At the r2SCAN+rVV10 level, polar o-Hf0.5Zr0.5O2 with 3.12% of the cations replaced by Ba and 1.56% of the O sites left vacant as compensation (epitaxially strained to the (001) plane of the polar phase at -2% biaxial strain, in its own lowest-energy orientation, single Zr16Hf15BaO63 SQS) (remark: not checked against measurements) shows an energy relative to the polar Pca21 film of -22.7 meV per formula unit.